{"compound": "amorphous In-Ga-Zn oxide (In:Ga:Zn = 3:1:2)", "system": "Ga atom (neighbours O at 1.83, 1.86, 1.90 and 1.91 Å; nearest metal In at 3.23 Å), defect-free, quenched sample 5", "method": "r2SCAN ΔSCF", "remark": "not checked against measurements; a learned potential made the glass", "Ga 2p XPS binding energy shift vs. the mean over Ga atoms in the defect-free film [eV]": -0.07}